Computed values

LaY3Lu4O12 in Pm by WC (remark: doubtful: it includes the strain energy of another functional's geometry) => energy of mixing from LaLuO3 and YLuO3 in the Pnma structure 6.405 meV/atom